orthorhombic Nb-W compound Nb₁₁W (Immm), (001) surface plane, 4.9 Å slab by DFT-PBEsol -> work function 3.73 eV
monoclinic niobium titanium tin sulfide (NbTi₂SnS₈) (C2), 2D sheet, 3 layers thick by r2SCAN+D3(BJ) -> work function 5.76 eV
orthorhombic hafnium titanium niobium silicide (HfTiNbSi₆) (Imm2), (110) surface plane, 6.9 Å slab by DFT-HSE06 -> work function 3.81 eV
IrIn3 (Pnma), (100) surface, 11.2 Å film by r2SCAN+D3(BJ)-ATM -> work function 4.37 eV